With RPA+ on HSE06's orbitals, we obtain for Zr migration by the interstitial mechanism in Si (diamond-cubic, charge 0, unpaired electrons: 2) (remark: At the lowest form or the saddle a carrier is only weakly bound, and spreads over much of the supercell; HSE06's own value at that k-point differs by 0.33 eV from that with the cell's usual sampling, so the defect's levels disperse or its state differs; The program warned of gap_may_close) a migration barrier (in all three dimensions) of 2.47 eV. Calculations on interstitial Mn diffusion in zincblende BAs (net charge 0, unpaired electrons: 3) with RPA+ on HSE06's orbitals (remark: this method missed its lab check) yield a migration barrier (in all three dimensions) of 1.83 eV. With r²SCAN+rVV10 on a learned potential's paths, we obtain for Sb vacancy migration in ordered In0.25Ga0.75Sb in P-43m (ion charge: -3, path: the easiest) (remark: The learned potential, which has no notion of charge, moved In far from its site beside the vacancy, and DFT started from that form. A charged vacancy may lie lower without that move, so the barrier may be far off) a migration barrier of 1.75 eV. Calculations on interstitial C diffusion in hexagonal La2O3 (doubly negative) with CCSD(T) embedded in RPA+ (remark: this method missed its lab check) yield a migration barrier (within the (0 0 1) plane) of 1.77 eV. Calculations on Rh vacancy migration in tetragonal Heusler FeRh2Sb (path: the easiest) with r²SCAN on a learned potential's paths yield a migration barrier of 2.08 eV. With HSE06, we obtain for diffusion of the Sb_{Si}-V_{Si} complex in 4H-SiC (doubly negative, unpaired electrons: 1) (remark: this method missed its lab check) a migration barrier (at least along [1 2 0]) of 2.88 eV. With RPA+ on r²SCAN's orbitals, we obtain for interstitial Co diffusion in bulk 2H-WS2 (net charge 0, unpaired electrons: 1) (remark: this method missed its lab check) a migration barrier (within the (0 0 1) plane) of 0.93 eV. With r2SCAN, we obtain for interstitial Ti diffusion in cadmium telluride CdTe (doubly positive, unpaired electrons: 2) a migration barrier (in all three dimensions) of 0.70 eV. Calculations on interstitial B diffusion in magnesium oxide MgO (triply positive) with r2SCAN (remark: this method missed its lab check) yield a migration barrier (in all three dimensions) of 2.61 eV. Calculations on interstitial B diffusion in ordered zincblende Si0.5Ge0.5 (singly negative) with HSE06 yield a migration barrier (in all three dimensions) of 0.81 eV. Calculations on interstitial Ca diffusion in scheelite WCaO4 (ion charge: 2, path: the easiest) with r²SCAN on a learned potential's paths yield a migration barrier of 0.47 eV. Calculations on interstitial Al diffusion in fluorite-type CaF2 in Fm-3m (singly positive) with r2SCAN yield a migration barrier (in all three dimensions) of 1.12 eV. Calculations on diffusion of the Sn_{Zn}-V_{Zn} complex in zincblende ZnS in F-43m (net charge 0) with HSE06 yield a migration barrier (in all three dimensions) of 1.35 eV and a top of the highest hop in which the guest moves of 1.24 eV. Calculations on Na migration by the interstitial mechanism in GaAs (zinc-blende, charge +1) with r2SCAN yield a migration barrier (in all three dimensions) of 1.01 eV. With HSE06, we obtain for Ru migration by the interstitial mechanism in GeO2 in P42/mnm (rutile, charge +2) a migration barrier (along [1 0 0]) of 2.72 eV. With CCSD(T) embedded in RPA+, we obtain for O migration by the vacancy mechanism in LiTaO3 (rhombohedral, charge +2) (remark: not checked against measurements) a migration barrier (one hop, over the second shortest distance, 2.79 Å) of 1.24 eV.